First-principles data

tetragonal AuCu(110) slab (space group I4₁/amd, no. 141), 12.0 Å thick by r²SCAN -> specific surface energy 1.3 J/m2
orthorhombic AlIn₂Sb₃(100) slab (space group Pmmn, no. 59), 5.0 Å thick by SOGGA -> specific surface energy 0.4 J/m2
tetragonal Mo₅Nb₄Ti(110) slab (space group P4/mmm, no. 123), 4.5 Å thick by r²SCAN -> specific surface energy 2.7 J/m2
La2Rh2Pd (space group P4/mbm), (100) surface, 3.7 Å film by HISS (remark: doubtful: it includes the strain energy of another functional's geometry) -> specific surface energy 1.1 J/m2
trigonal Co₅Pd₃(112̄0) slab (space group P3m1, no. 156), 5.2 Å thick by HISS (remark: doubtful: it includes the strain energy of another functional's geometry) -> specific surface energy 1.5 J/m2
Rb2Cd2SSe2 (space group C2/m), (110) surface, 4.1 Å film by PET-OMAD-S+D3(BJ) (machine-learned potential) -> specific surface energy 0.5 J/m2
cubic PoRa(001) slab (space group Fm3̄m, no. 225), 14.6 Å thick by WC (remark: doubtful: it includes the strain energy of another functional's geometry) -> specific surface energy 0.3 J/m2
rhombohedral BMg(112̄0) slab (space group R3̄m, no. 166), 6.2 Å thick by HSE06 (remark: doubtful: it includes the strain energy of another functional's geometry) -> specific surface energy 1.7 J/m2
hexagonal GePdPt(101̄0) slab (space group P6₃mc, no. 186), 10.6 Å thick by r²SCAN -> specific surface energy 1.7 J/m2
hexagonal TaZn₃(0001) slab (space group P6₃/mmc, no. 194), 20.0 Å thick by LDA (remark: doubtful: it includes the strain energy of another functional's geometry) -> specific surface energy 2.4 J/m2
Mg3Pd4Al2 (space group P-3m1), (11-20) surface, 8.7 Å film by PBEsol -> specific surface energy 1.3 J/m2
orthorhombic MgNi₅(010) slab (space group Cmmm, no. 65), 10.7 Å thick by EAM (force field) -> specific surface energy 2.1 J/m2
monoclinic Ca₄S₅Sr(010) slab (space group C2/m, no. 12), 8.1 Å thick by PET-MAD-S 1.6+D3(BJ) (machine-learned potential) -> specific surface energy 1.1 J/m2
rhombohedral Ca₂Sr₂Zn₃(0001) slab (space group R3̄m, no. 166), 8.8 Å thick by PBEsol -> specific surface energy 0.3 J/m2
tetragonal NbZr₂(100) slab (space group P4/nmm, no. 129), 8.3 Å thick by PBEsol -> specific surface energy 1.9 J/m2
rhombohedral CoCuO₃(112̄0) slab (space group R3̄, no. 148), 7.2 Å thick by PBEsol -> specific surface energy 1.2 J/m2
rhombohedral FeNi₃Pt₃(112̄0) slab (space group R3m, no. 160), 4.0 Å thick by PET-OMat-S (machine-learned potential) -> specific surface energy 2.1 J/m2
monoclinic Ag₂In₂S₅Zn(010) slab (space group Cm, no. 8), 4.0 Å thick by PET-OMAD-S (machine-learned potential) -> specific surface energy 0.4 J/m2
orthorhombic CaNi₂P₄(010) slab (space group Fddd, no. 70), 11.5 Å thick by optPBE-vdW (remark: doubtful: it includes the strain energy of another functional's geometry) -> specific surface energy 1.1 J/m2
YAu3Ga2 (space group C2/m), (110) surface, 8.5 Å film by LDA (remark: doubtful: it includes the strain energy of another functional's geometry) -> specific surface energy 1.3 J/m2
monoclinic Mg₂S₃TeZn₂(010) slab (space group Cm, no. 8), 10.0 Å thick by r²SCAN+rVV10 -> specific surface energy 0.5 J/m2
HfPdCuSi2 (space group I-4m2), (100) surface, 3.8 Å film by HSE12s (remark: doubtful: it includes the strain energy of another functional's geometry) -> specific surface energy 1.9 J/m2
hexagonal CNTaW(112̄0) slab (space group P6̄m2, no. 187), 7.3 Å thick by HISS (remark: doubtful: it includes the strain energy of another functional's geometry) -> specific surface energy 3.8 J/m2
Pt5NiCu4 (space group P4/mmm), (110) surface, 5.8 Å film by HSE06 (remark: doubtful: it includes the strain energy of another functional's geometry) -> specific surface energy 1.8 J/m2